SiC in F-43m, under a constant hydrostatic tension of 2 GPa, in tension along [100], other stresses relaxed, stress and strain counted from the hydrostatic state / r²SCAN / distance between the Si-C neighbours that the load stretches most (at 27.5% tensile strain) 2.062 Å / distance between the Si-C neighbours that the load stretches most (at 30% tensile strain) 2.084 Å / distance between the Si-C neighbours that the load stretches most (at 32.5% tensile strain) 2.106 Å / distance between the Si-C neighbours that the load stretches most (at 35% tensile strain) 2.126 Å / distance between the Si-C neighbours that the load stretches most (at 37.5% tensile strain) 2.147 Å / distance between the Si-C neighbours that the load stretches most (at 40% tensile strain) 2.166 Å